Calculated properties

Al2CuLiS4 [I-4]
functional: HSE06
formation energy: -1.2 eV/atom

NiIrHfSi3 [R3m]
functional: PBEsol
formation energy: -0.6 eV/atom

SnZnTe2 [R-3m], 2/2 superlattice
functional: r²SCAN
formation energy: -0.2 eV/atom

L12 TiIr3 [Pm-3m]
functional: RPA@PBEsol
remark: doubtful: it includes the strain energy of another functional's geometry
formation energy: -0.7 eV/atom

La2Rh2Pd2BiSbAs2 [P21/m], 2 + 2 superlattice
functional: MACE-MPA-0 (machine-learned potential)
formation energy: -0.9 eV/atom

Ni2Pd [P-3m1]
functional: LDA
remark: doubtful: it includes the strain energy of another functional's geometry
formation energy: 0.1 eV/atom

RbCN [R3m]
functional: HSE06
formation energy: -0.3 eV/atom
measured: RbCN (Fm-3m): formation enthalpy = -117 kJ/mol (298.15 K)

CoCeGeH [P4/nmm]
functional: AM05
remark: doubtful: it includes the strain energy of another functional's geometry
formation energy: -0.6 eV/atom

Mo2BC2 [Imm2]
functional: optPBE-vdW
formation energy: 0.2 eV/atom

Mo3Mg [Pm-3n]
functional: LDA
remark: doubtful: it includes the strain energy of another functional's geometry
formation energy: 0.3 eV/atom

Cu4YLaLi2P4 [P-3m1], 2/2 superlattice
functional: PBEsol
formation energy: -0.9 eV/atom

PdPtSi [P4/nmm]
functional: r2SCAN+rVV10
formation energy: -0.7 eV/atom

VFe2NiPt [P2/m], 1 + 1 superlattice
functional: PBEsol
remark: doubtful
formation energy: -0.2 eV/atom

Pt2NiCoRu2V2 [Pmmm], 1/1 superlattice
functional: rSCAN
remark: doubtful: it includes the strain energy of another functional's geometry
formation energy: -0.3 eV/atom

Cr3N [P6_322]
functional: mBEEF
remark: doubtful: it includes the strain energy of another functional's geometry
formation energy: 0.1 eV/atom

PtCoRuNb [Pmmm]
functional: OFR2
remark: doubtful: it includes the strain energy of another functional's geometry
formation energy: -0.4 eV/atom